| formula | space group | functional | result |
|---|---|---|---|
| intermetallic Co2NiGa4 | I4/mmm, No. 139 | DFT-r2SCAN | density 8.27 g/cm³; energy above competing phases 59 meV/atom; cohesive energy 3.86 eV/atom; states at Fermi level 0.43 per eV per atom |
| NiHf2O5 (nickel hafnium oxide) | Cmcm, No. 63 | r²SCAN+U | volume 13.2 Å³/atom |